Simulation summary

Ca3MoO6 (C2/m) was studied in r2SCAN meta-GGA, where its E_f equals -2.93 eV per atom.

Within r2SCAN meta-GGA, orthorhombic HfTa2C (Cmmm) (Cmmm order with 44% unlike pairs) is found to have an E_f of -0.38 eV per atom.

CuPdSn6 (R-3) was studied in optB88-vdW (remark: doubtful: it includes the strain energy of another functional's geometry), where its E_f equals -0.06 eV per atom.

Within r2SCAN meta-GGA, orthorhombic NbNiSi (Pnma) is found to have an E_f of -0.76 eV per atom.